TiC contact, (111) face, on the (000-1) face of 4H-SiC, with boron on silicon sites at the interface, 3.05 x 10^14 cm^-2 | HSE06 (remark: a lone dopant may differ; an idealized interface; the same calculation in r2SCAN failed its lab check on Si and Ge) | ΔSBH for electrons (doped − undoped) 0.70 eV
Sn_Ga at the Pt(001)/GaAs(001) interface, 0.78 x 10^14 cm^-2 | r2SCAN (remark: an idealized interface; this method failed its lab check on Si and Ge) | ΔSBH for electrons (doped − undoped) 0.08 eV
W dopant on the interfacial Ni site of the NiSi(001)/Si(001) contact, 0.56 x 10^14 cm^-2 | r2SCAN (remark: an idealized interface; this method failed its lab check) | ΔSBH for electrons (doped − undoped) -0.05 eV
Bi_Si at the CoSi2/Si(001) interface with 0.5 ML Co, 1.69 x 10^14 cm^-2 | HSE06 (remark: an idealized interface; the same calculation in r2SCAN failed its lab check) | ΔSBH for electrons (doped − undoped) -0.02 eV
interstitial O atom at the interface between C54-TiSi2(010) and the Si(001) substrate, 1.35 x 10^14 cm^-2 | HSE06 (remark: an idealized interface; the same calculation in r2SCAN failed its lab check) | ΔSBH for electrons (doped − undoped) -0.01 eV
interstitial chlorine segregated at the NiGe(010)/Ge(001) interface, 1.55 x 10^14 cm^-2 | HSE06 (remark: another sort of site lies lower; a nearly equal site gives another shift; a coarse k-mesh; a lone dopant may differ; an idealized interface; the same calculation in r2SCAN failed its lab check) | ΔSBH for electrons (doped − undoped) 0.02 eV
zirconium substitution for molybdenum at the MoSi2(001)/Si(110) interface, 1.59 x 10^14 cm^-2 | HSE06 (remark: an idealized interface; the same calculation in r2SCAN failed its lab check) | ΔSBH for electrons (doped − undoped) -0.03 eV
Mg in place of Ga at the interface of HfN(111) on GaN(0001), 2.85×10¹⁴ per cm² | HSE06 (remark: another sort of site lies lower; a lone dopant may differ; an idealized interface; the same calculation in r2SCAN failed its lab check on Si and Ge) | ΔSBH for electrons (doped − undoped) 1.28 eV
ScSi(010)/Si(001) interface with C substituted for Si, 0.42 x 10^14 cm^-2 | r2SCAN (remark: another sort of site lies lower; the Fermi level reaches a band edge; an idealized interface; this method failed its lab check) | ΔSBH for electrons (doped − undoped) 0.02 eV
interfacial Si occupying the Ga site at the Au(001)/β-Ga2O3(100) contact, 2.83 x 10^14 cm^-2 | HSE06 (remark: the Fermi level reaches a band edge; a lone dopant may differ; an idealized interface; the same calculation in r2SCAN failed its lab check on Si and Ge) | ΔSBH for electrons (doped − undoped) -0.50 eV
Al impurity on a mixed (Ge,Si) site at the interface between NiSi0.5Ge0.5(010) and Si0.5Ge0.5(001), 1.62 x 10^14 cm^-2 | r2SCAN (remark: the Fermi level reaches a band edge; an idealized interface; this method failed its lab check) | ΔSBH for electrons (doped − undoped) 0.02 eV
B in place of Ge at the interface of TiGe2(010) on Ge(001), 1.24×10¹⁴ per cm² | HSE06 (remark: another sort of site lies lower; an idealized interface; the same calculation in r2SCAN failed its lab check) | ΔSBH for electrons (doped − undoped) -0.02 eV
C replacing Si at the interface between C49-TiSi2(010) and Si(001), 1.69 x 10^14 cm^-2 | r2SCAN (remark: another sort of site lies lower; a lone dopant may differ; an idealized interface; this method failed its lab check) | ΔSBH for electrons (doped − undoped) 0.01 eV
titanium substitution for cobalt at the seven-fold CoSi2(001)/Si(001) interface, 0.84 x 10^14 cm^-2 | r2SCAN (remark: another sort of site lies lower; an idealized interface; this method failed its lab check) | ΔSBH for electrons (doped − undoped) -0.01 eV
Al substituting for Si at the NiSi2(001)/Si(001) interface, 1.69 x 10^14 cm^-2 | r2SCAN (remark: an idealized interface; this method failed its lab check) | ΔSBH for electrons (doped − undoped) 0.06 eV
N impurity on the Si site at the Al(001)/Si(001) interface, 1.69 x 10^14 cm^-2 | HSE06 (remark: another sort of site lies lower; a lone dopant may differ; an idealized interface; the same calculation in r2SCAN failed its lab check) | ΔSBH for electrons (doped − undoped) -0.27 eV
TiSi(010)/Si(110) interface with B substituted for Si, 1.59 x 10^14 cm^-2 | HSE06 (remark: an idealized interface; the same calculation in r2SCAN failed its lab check) | ΔSBH for electrons (doped − undoped) 0.03 eV
NiGe(010)/Ge(001) interface with Bi substituted for Ge, 1.55 x 10^14 cm^-2 | r2SCAN (remark: the Fermi level reaches a band edge; an idealized interface; this method failed its lab check) | ΔSBH for electrons (doped − undoped) -0.12 eV
As in place of Ge at the interface of TiGe2(010) on Ge(001), 1.24×10¹⁴ per cm² | r2SCAN (remark: the Fermi level reaches a band edge; an idealized interface; this method failed its lab check) | ΔSBH for electrons (doped − undoped) 0.00 eV
interstitial hydrogen at the interface between C49-TiSi2(021) and Si(110), 1.19 x 10^14 cm^-2 | HSE06 (remark: an idealized interface; the same calculation in r2SCAN failed its lab check) | ΔSBH for electrons (doped − undoped) -0.11 eV
Ga in place of Ge at the interface of PtGe2(100) on Ge(001), 0.78×10¹⁴ per cm² | r2SCAN (remark: the Fermi level reaches a band edge; an idealized interface; this method failed its lab check) | ΔSBH for electrons (doped − undoped) 0.00 eV
Sb impurity on a mixed (Ge,Si) site at the interface between PtSi(110) and Si0.5Ge0.5(111), 0.63 x 10^14 cm^-2 | r2SCAN (remark: the Fermi level reaches a band edge; an idealized interface; this method failed its lab check) | ΔSBH for electrons (doped − undoped) -0.01 eV
H as an interstitial at the interface of TiN(001) on InP(001), 1.43×10¹⁴ per cm² | HSE06 (remark: the Fermi level reaches a band edge; a coarse k-mesh; an idealized interface; the same calculation in r2SCAN failed its lab check on Si and Ge) | ΔSBH for electrons (doped − undoped) 0.37 eV
Al in place of Si at the interface of TiN(111) on 4H-SiC(0001), 3.05×10¹⁴ per cm² | HSE06 (remark: the Fermi level reaches a band edge; an idealized interface; the same calculation in r2SCAN failed its lab check on Si and Ge) | ΔSBH for electrons (doped − undoped) 1.35 eV